First-principles data

Formula	Space group	System	Functional	Result	experiment
monoclinic As2Se3	C2/m	substitutional B on the As site (6-fold site), 1 out of 12	HSE	calculated widest DOS gap near the Fermi level E_F 1.191 eV; calculated energy gap between occupied and unoccupied states 1.191 eV	undoped As2Se3 (amorphous): optical gap = 1.7 eV (optical absorption edge)
rhombohedral OsCoF6	R-3	-	HSE	calculated bandgap 1.93 eV	-